scalar-relativistic r²SCAN run on an isolated pair of neutral Al and Sn atoms, lowest electronic state found, classical scattering by the repulsive part of the potential, by centre-of-mass energy (remark: not checked against measurements; the basis may hold a barely bound electron too tightly) finished: momentum-transfer cross section (at 3000 eV) = 0.558 Å²